Computed values

* Co3 F8 Li4 O1 (Cm), V_{F}^{×} (site 6 of 8), 48-atom supercell, referenced to the pure elements: r2SCAN meta-GGA (remark: doubtful: it includes the strain energy of another functional's geometry) defect formation enthalpy ΔH_f 5.17 eV